Calculated properties

## Pd(NO₃)₂·2H₂O (P2₁/c, no. 14)
r2SCAN+rVV10 results
EFG tensor eigenvalue Vzz for N: 1.49 ×10²¹ V/m²
asymmetry parameter of the electric field gradient at N: 0.52
N quadrupolar coupling magnitude: 0.736 MHz
highest zero-field quadrupole resonance frequency of the N nuclei: 0.647 MHz